* Nb₂BaLi₂KAs₄ [P4̄m2, No. 115]: r²SCAN (remark: the magnetic order is undecided) net magnetization 0.2 μB per atom
* PbMgK₂ [Cmcm, No. 63]: r²SCAN net magnetization 0.0 μB per atom
* BiSi₂Se₆ [P1̄, No. 2]: r²SCAN+rVV10 net magnetization 0.0 μB per atom
* CuFeO₅As [Pnma, No. 62]: r²SCAN net magnetization 0.0 μB per atom
* Ir₂OS₃ [Pbca, No. 61]: r²SCAN+rVV10 net magnetization 0.0 μB per atom
* Ba3MnTa2O9 [P-3m1]: r²SCAN+U net magnetization 0.0 μB per atom
* SrCdAlF7 [Pbca]: r²SCAN+rVV10 net magnetization 0.0 μB per atom
* TiMn₃N₃ [Pm3̄m, No. 221]: r²SCAN net magnetization 0.5 μB per atom
* dimanganese silicate [I4̄2d, No. 122]: r²SCAN net magnetization 0.0 μB per atom
* CaNiIn2O5 [Pnma]: r²SCAN+U net magnetization 0.0 μB per atom
* GaNi₂Ta₃ [Cmcm, No. 63]: r²SCAN net magnetization 0.0 μB per atom
* CoFeYB₂ [I4̄m2, No. 119]: r²SCAN net magnetization 0.0 μB per atom
* ZnAg₂Tc [P2/m, No. 10]: r²SCAN net magnetization 0.0 μB per atom
* barium digermanide [P3̄m1, No. 164]: r²SCAN net magnetization 0.0 μB per atom
* NbLaO₃ [Pbca, No. 61]: r²SCAN net magnetization 0.0 μB per atom
* magnesium monosulfide [P6₃/m, No. 176]: r²SCAN net magnetization 0.0 μB per atom
* Pd₂CoSc [P4/mmm, No. 123]: PBEsol net magnetization 0.4 μB per atom
* Mn2B5 [P63/mmc]: r²SCAN net magnetization 0.0 μB per atom
* Au₃KGeS₄ [P2₁2₁2₁, No. 19]: r²SCAN net magnetization 0.0 μB per atom
* Zn₃Mn₂Sb₄ [P4̄m2, No. 115]: r²SCAN+rVV10 net magnetization 0.0 μB per atom
* Co₆B [Cmcm, No. 63]: r²SCAN net magnetization 1.5 μB per atom
* Te₂S₃ [I4/mmm, No. 139]: r²SCAN+rVV10 net magnetization 0.0 μB per atom
* SnSc₂Au₂S₄ [P3̄m1, No. 164]: r²SCAN+rVV10 net magnetization 0.0 μB per atom
* Ni2In-type calcium difluoride: r²SCAN net magnetization 0.0 μB per atom